a-InGaZnO4 model prepared by cooling at 270 K/ps, O atom (bonded to 2 Ga and 2 Zn; 2.64 Å from the defect) at an O vacancy (charge 0; the missing O was bonded to 1 In, 1 Ga and 2 Zn; nearest metals In at 1.6 Å, Zn at 1.8 Å, Ga at 2.3 Å, Zn at 2.8 Å and Ga at 3.4 Å) / LAK on r2SCAN geometries (remark: such values missed their lab check; a learned potential made the glass) / nuclear quadrupole coupling constant C_Q of ¹⁷O 2.22 MHz